PBEsol gives the band of the bend of SiH bonded to Cl and two Si (mixed with the wag of SiH2 bonded to two Si; the lower in wavenumber of 2 such; one mode per cell) at the reacting site before the step Cl* + H* → HCl(g) (with one atom from each of two neighbouring top atoms that aren't dimerised (SiH-Cl and SiH-H); each site atom also has an outer H) on Si(001)-(2×1) slab with the remaining surface sites passivated by hydrogen (cell area 2.4 nm²) (remark: not checked against measurements; rough, from few k-points) an absolute IR intensity A per cell (E ∥ surface, both directions summed) of 47 km/mol.